DFT results

1. gas-phase reaction NbF4(NEtMe) → NbF4 + NEtMe: a collision-limit estimate on CCSD(T)//PBE0-D3(BJ) (remark: not checked against measurements) log₁₀ of the upper-bound high-pressure-limit rate coefficient in s⁻¹ at 200 °C -14.7, log₁₀ of the upper-bound high-pressure-limit rate coefficient in s⁻¹ at 300 °C -8.7, log₁₀ of the upper-bound high-pressure-limit rate coefficient in s⁻¹ at 400 °C -4.5
2. gas-phase reaction AlMe2(Me-amd) → AlMe(Me-amd) + Me, Me-amd: N,N'-dimethylacetamidinato: a collision-limit estimate on ωB97M(2)//PBE0-D3(BJ) (remark: not checked against measurements) log₁₀ of the upper-bound high-pressure-limit rate coefficient in s⁻¹ at 200 °C -21.5, log₁₀ of the upper-bound high-pressure-limit rate coefficient in s⁻¹ at 300 °C -14.5, log₁₀ of the upper-bound high-pressure-limit rate coefficient in s⁻¹ at 400 °C -9.6
3. gas-phase reaction SbEt → Sb + Et: a collision-limit estimate on ωB97M(2)//PBE0-D3(BJ) (remark: not checked against measurements) log₁₀ of the upper-bound high-pressure-limit rate coefficient in s⁻¹ at 200 °C -4.8, log₁₀ of the upper-bound high-pressure-limit rate coefficient in s⁻¹ at 300 °C -1.1, log₁₀ of the upper-bound high-pressure-limit rate coefficient in s⁻¹ at 400 °C 1.5
4. gas-phase reaction Y(OEt)3 → Y(OEt)2 + OEt: a collision-limit estimate on PBE0-D3(BJ) (remark: not checked against measurements) log₁₀ of the upper-bound high-pressure-limit rate coefficient in s⁻¹ at 200 °C -29.2, log₁₀ of the upper-bound high-pressure-limit rate coefficient in s⁻¹ at 300 °C -20.8, log₁₀ of the upper-bound high-pressure-limit rate coefficient in s⁻¹ at 400 °C -14.9
5. gas-phase reaction BHF2 → BHF + F: a collision-limit estimate on ωB97M(2)//PBE0-D3(BJ) (remark: not checked against measurements) log₁₀ of the upper-bound high-pressure-limit rate coefficient in s⁻¹ at 200 °C -61.8, log₁₀ of the upper-bound high-pressure-limit rate coefficient in s⁻¹ at 300 °C -47.9, log₁₀ of the upper-bound high-pressure-limit rate coefficient in s⁻¹ at 400 °C -38.2
6. gas-phase reaction WCl4(OH)2 → WCl4(OH) + OH: a collision-limit estimate on PBE0-D3(BJ) (remark: not checked against measurements) log₁₀ of the upper-bound high-pressure-limit rate coefficient in s⁻¹ at 200 °C -12.4, log₁₀ of the upper-bound high-pressure-limit rate coefficient in s⁻¹ at 300 °C -7.0, log₁₀ of the upper-bound high-pressure-limit rate coefficient in s⁻¹ at 400 °C -3.2
7. gas-phase reaction [InH2(NMe2)]2 → 2 InH2(NMe2): a collision-limit estimate on ωB97M(2)//PBE0-D3(BJ) (remark: not checked against measurements) log₁₀ of the upper-bound high-pressure-limit rate coefficient in s⁻¹ at 200 °C -3.0, log₁₀ of the upper-bound high-pressure-limit rate coefficient in s⁻¹ at 300 °C 0.9, log₁₀ of the upper-bound high-pressure-limit rate coefficient in s⁻¹ at 400 °C 3.6
8. gas-phase reaction [Mo(NH2)4]2 → 2 Mo(NH2)4: a collision-limit estimate on PBE0-D3(BJ) (remark: not checked against measurements; the functionals disagree widely) log₁₀ of the upper-bound high-pressure-limit rate coefficient in s⁻¹ at 200 °C -3.8, log₁₀ of the upper-bound high-pressure-limit rate coefficient in s⁻¹ at 300 °C 0.4, log₁₀ of the upper-bound high-pressure-limit rate coefficient in s⁻¹ at 400 °C 3.3
9. the gas-phase reaction PdCl2 → PdCl + Cl: a collision-limit estimate on ωB97M-V//PBE0-D3(BJ) (remark: not checked against measurements; spin-orbit coupling is treated only roughly) log₁₀ of the upper-bound high-pressure-limit rate coefficient in s⁻¹ at 200 °C -5.4, log₁₀ of the upper-bound high-pressure-limit rate coefficient in s⁻¹ at 300 °C -1.6, log₁₀ of the upper-bound high-pressure-limit rate coefficient in s⁻¹ at 400 °C 1.1
10. the gas-phase reaction Mo(C2Me2)(CO)5 → Mo(C2Me2)(CO)4 + CO, C2Me2: 2-butyne: a collision-limit estimate on CCSD(T)//PBE0-D3(BJ) (remark: not checked against measurements) log₁₀ of the upper-bound high-pressure-limit rate coefficient in s⁻¹ at 200 °C 7.6, log₁₀ of the upper-bound high-pressure-limit rate coefficient in s⁻¹ at 300 °C 9.3, log₁₀ of the upper-bound high-pressure-limit rate coefficient in s⁻¹ at 400 °C 10.5
11. gas-phase reaction SnMe3Cl → SnMe3 + Cl: a collision-limit estimate on ωB97M(2)//PBE0-D3(BJ) (remark: not checked against measurements) log₁₀ of the upper-bound high-pressure-limit rate coefficient in s⁻¹ at 200 °C -29.2, log₁₀ of the upper-bound high-pressure-limit rate coefficient in s⁻¹ at 300 °C -21.2, log₁₀ of the upper-bound high-pressure-limit rate coefficient in s⁻¹ at 400 °C -15.5
12. gas-phase reaction FeF2 → FeF + F: a collision-limit estimate on ωB97M-V//PBE0-D3(BJ) (remark: not checked against measurements; a ground state's spin is unsure) log₁₀ of the upper-bound high-pressure-limit rate coefficient in s⁻¹ at 200 °C -45.4, log₁₀ of the upper-bound high-pressure-limit rate coefficient in s⁻¹ at 300 °C -34.5, log₁₀ of the upper-bound high-pressure-limit rate coefficient in s⁻¹ at 400 °C -26.9